DFT results

* amorphous 1:4:1 indium-gallium-zinc oxide, O atom (bonded to 1 In and 2 Ga; 2.83 Å from the defect) at an O vacancy holding one H (charge -1; as H on metal; the missing O was bonded to 1 In, 1 Ga and 2 Zn; nearest metals Zn at 1.9 Å, Zn at 2.0 Å, Ga at 2.2 Å, In at 2.2 Å and Ga at 3.4 Å): DFT-r2SCAN (remark: not checked against measurements; a learned potential made the glass; metals trap two of the electrons, and in HSE06 such forms are almost never as stable as charge +1; includes a lasting rearrangement of the glass; without the cell's charged background, about 0.2 eV higher per unit of positive charge; with the core hole its sign may differ) O 1s BE shift (initial state only) vs. mean O BE of the defect-free film 0.52 eV, initial-state contribution to the O 1s binding energy shift, referenced to the same atom with no defect present -0.06 eV
* amorphous In-Ga oxide (In:Ga = 2:1), O atom (bonded to 4 In; 2.41 Å from the defect) at an O vacancy holding one H (charge +1; as H on metal; the missing O was bonded to 4 In; nearest metals In at 2.0 Å, In at 2.3 Å, In at 2.4 Å, In at 2.5 Å and In at 3.3 Å): DFT-r2SCAN (remark: not checked against measurements; a learned potential made the glass; includes a lasting rearrangement of the glass; without the cell's charged background, about 0.2 eV higher per unit of positive charge; with the core hole its sign may differ) O 1s BE shift (initial state only) vs. mean O BE of the defect-free film -0.09 eV, initial-state contribution to the O 1s binding energy shift, referenced to the same atom with no defect present -0.21 eV
* amorphous 3:2:1 indium-gallium-zinc oxide, O atom (bonded to 3 In and 1 Zn; 2.58 Å from the defect) at an O vacancy (charge 0; the missing O was bonded to 1 In, 1 Ga and 2 Zn; nearest metals Ga at 1.7 Å, Zn at 2.0 Å, In at 2.4 Å, Zn at 2.5 Å and Ga at 3.2 Å): DFT-r2SCAN (remark: not checked against measurements; a learned potential made the glass; with the core hole its sign may differ) O 1s BE shift (initial state only) vs. mean O BE of the defect-free film 0.23 eV, initial-state contribution to the O 1s binding energy shift, referenced to the same atom with no defect present 0.30 eV
* Ga2O3 (amorphous), O atom (bonded to 3 Ga; 2.68 Å from the defect) at an O vacancy (charge +2; the missing O was bonded to 3 Ga; nearest metals Ga at 2.1 Å, Ga at 2.2 Å, Ga at 3.0 Å, Ga at 3.1 Å and Ga at 3.3 Å): DFT-r2SCAN (remark: not checked against measurements; a learned potential made the glass; without the cell's charged background, about 0.2 eV higher per unit of positive charge; with the core hole its sign may differ) O 1s BE shift (initial state only) vs. mean O BE of the defect-free film 0.85 eV, initial-state contribution to the O 1s binding energy shift, referenced to the same atom with no defect present 0.61 eV
* amorphous indium gallium oxide with an atomic In:Ga ratio of 3:1, O atom (bonded to 3 In and 1 Ga; 3.95 Å from the defect) at interstitial H (charge +1; as a hydroxyl; nearest metals In at 2.7 Å, In at 2.7 Å, In at 2.8 Å, In at 2.9 Å and In at 3.0 Å): DFT-r2SCAN (remark: not checked against measurements; a learned potential made the glass; includes a lasting rearrangement of the glass; without the cell's charged background, about 0.2 eV higher per unit of positive charge; with the core hole its sign may differ) O 1s BE shift (initial state only) vs. mean O BE of the defect-free film 0.27 eV, initial-state contribution to the O 1s binding energy shift, referenced to the same atom with no defect present 0.31 eV
* amorphous indium gallium oxide with an atomic In:Ga ratio of 1:1, O atom (bonded to 3 Ga; 2.48 Å from the defect) at an O vacancy holding two H (charge +2; as one H on metal and a hydroxyl; the missing O was bonded to 2 In and 2 Ga; nearest metals Ga at 2.0 Å, In at 2.3 Å, Ga at 2.3 Å, In at 3.0 Å and In at 3.3 Å): DFT-r2SCAN (remark: not checked against measurements; a learned potential made the glass; without the cell's charged background, about 0.2 eV higher per unit of positive charge; with the core hole its sign may differ) O 1s BE shift (initial state only) vs. mean O BE of the defect-free film 0.67 eV, initial-state contribution to the O 1s binding energy shift, referenced to the same atom with no defect present 0.51 eV